Calculations on the sulfur-boron pair (SSi–BSi) in Si (silicon) (charge 0, C3v symmetry, local vibrational mode: the only one, 2-fold degenerate) with r2SCAN yield a harmonic vibrational frequency of 705 cm^-1, a harmonic frequency calculated in the 64-atom host supercell with one k-point of 716 cm^-1 and a harmonic vibrational frequency with the defect's ¹¹B replaced by ¹⁰B of 733 cm^-1.
With PBEsol at r2SCAN's lattice, we obtain for nitrogen at an interstitial site (N$_\text{i}$) in α-quartz silica (charge 0, C1 symmetry, local vibrational mode: the only one, mainly a stretch of O-N) (remark: its lab check passed, but had no case like this; may lie within the host's longitudinal optical band) a harmonic vibrational frequency of 1282 cm^-1.
With PBEsol, we obtain for the band of the antisymmetric N-H stretch of weakly hydrogen-bonded NH2 bonded to Hf and Si (one mode per cell) at the reacting site after the step N-HfCl3* + NH3 → N-HfCl2(NH2)* + HCl (earlier: HfCl4 binds at N-H and loses Cl as HCl) on β-Si$_{3}$N$_{4}$(0001) with NH$_{2}$ and NH coverages of 6.0 and 6.0 nm⁻² (cell area 1.5 nm²) (remark: such values missed their lab check in r2SCAN+rVV10; the product may have lower forms) a harmonic frequency of 3485 cm^-1.